Be2PbS3 in P-3m1 / PBEsol / formation enthalpy: -0.48 eV/atom
Cu2ZnGeSe3Te in Cm / PBEsol / formation enthalpy: -0.27 eV/atom
Cu2Ni2AgAuIn4 in Cm / optB88-vdW (remark: doubtful: it includes the strain energy of another functional's geometry) / formation enthalpy: -0.06 eV/atom
K2Ag2SeTe in P-6m2 / r2SCAN / formation enthalpy: -0.78 eV/atom
Bi2Sb4O8Se in P-1 / r2SCAN / formation enthalpy: -1.21 eV/atom
VRuCo2 in P4/mmm / RPA@r2SCAN (remark: doubtful: it includes the strain energy of another functional's geometry) / formation enthalpy: -0.08 eV/atom
SnPbGe2 in P3m1 / r2SCAN / formation enthalpy: 0.14 eV/atom
CdZnTe2 in I-42d / vdW-DF-C09 / formation enthalpy: -0.28 eV/atom
YGa2AlN4 in Pmm2 / r2SCAN / formation enthalpy: -1.03 eV/atom
CaYbCo4Ge4 in Cmmm / PBEsol (remark: doubtful: it relaxed to a cell whose proportions differ from the given one's by over 8%) / formation enthalpy: -0.56 eV/atom
ScZr2Al in I-4m2 / PET-OMAD-S (machine-learned potential) / formation enthalpy: -0.27 eV/atom
ScAgS2 in R-3m / optB86b-vdW / formation enthalpy: -1.33 eV/atom
Rb2CaZnF6 in Fm-3m / PBEsol+D3 / formation enthalpy: -3.07 eV/atom
RbTaSCl4 in C2 / PBEsol / formation enthalpy: -1.50 eV/atom
W2Co in I4/mcm / MACE-MPA-0 (machine-learned potential) / formation enthalpy: 0.01 eV/atom
BaCaTe2 in P4/mmm / LDA / formation enthalpy: -1.65 eV/atom
Na3ZnF6 in C2/m / HSE06 / formation enthalpy: -2.33 eV/atom
Co2AgGa2 in P-3m1 / RPA@PBEsol (remark: doubtful: it includes the strain energy of another functional's geometry) / formation enthalpy: 0.13 eV/atom
Co2Ni3Ru3 in Immm / PBEsol / formation enthalpy: 0.13 eV/atom
Mg2La2Cu2Si3Ge in C2 / r2SCAN / formation enthalpy: -0.53 eV/atom
L21 HfCu2Al / optB88-vdW / formation enthalpy: -0.35 eV/atom
K2SnNbO6 in Fm-3m / r2SCAN / formation enthalpy: -2.15 eV/atom
ZrSn3S8 in R-3m / optB86b-vdW (remark: doubtful: it includes the strain energy of another functional's geometry) / formation enthalpy: -0.79 eV/atom
MgCdZn2S4 in Cm / MACE-MPA-0 (machine-learned potential) / formation enthalpy: -0.91 eV/atom
PdCuGa2 in P4/mmm / rMS-RPBEl (remark: doubtful: it relaxed to a cell whose proportions differ from the given one's by over 8%) / formation enthalpy: -0.35 eV/atom
Cu2HgSiSTeSe2 in Cm / r2SCAN+D3(BJ) (remark: doubtful: it includes the strain energy of another functional's geometry) / formation enthalpy: -0.33 eV/atom
Ba2PbF6 in Immm / optB88-vdW / formation enthalpy: -3.81 eV/atom
MgCu5 in P-62m / TM / formation enthalpy: 0.00 eV/atom
NaLi2AgHfS4 in P-42m / r2SCAN+D3(BJ) / formation enthalpy: -1.36 eV/atom
CsNa2CuO2 in I4/mmm / PBEsol / formation enthalpy: -1.11 eV/atom
BaSr5SSe3Te2 in Cm / PBEsol / formation enthalpy: -1.96 eV/atom
Co4HfGa3 in Im-3m / r2SCAN / formation enthalpy: -0.24 eV/atom